Computed values

crystal; theory; remark; reaction energy (each species adsorbed separately) [eV]
the reaction CH3CHCH2* → CH3CHCH* + H* on Sc/Si-terminated ScSi(010) (axes c < a < b); RPBE//rev-vdW-DF2; not checked against measurements; -0.17
the reaction CHC(O)CCO* → CHC(C)O* + CO* on Ir(100); RPBE//rev-vdW-DF2; not checked against measurements; -0.95